{"compound": "CaTa2S4", "space_group": "Pnnm, #58", "system": "carriers: electrons, per-atom: 0.05", "method": "r²SCAN", "r2SCAN-calculated critical temperature for superconductivity at an electron doping level of 0.05 per atom [K]": 0.2, "superconducting T_c from an anisotropic r2SCAN calculation with 0.05 extra electrons/atom [K]": 0.2, "e-ph coupling parameter for 0.05 excess electrons per atom using the r²SCAN functional": 0.34, "Allen-Dynes logarithmic average frequency ω_ln for n-type doping of 0.05 carriers per atom, calculated with r2SCAN [meV]": 17.5}
{"compound": "ReB3 (rhenium triboride)", "space_group": "P-3m1, #164", "system": "gap: HSE06, wavelength: 193, period: 100, width: 30, height: 225", "method": "Meep, on r2SCAN", "ER of the wire-grid polarizer (WGP) at 193 nm [dB]": 42.4, "pass-axis transmittance of the wire grid at 193 nm [%]": 16}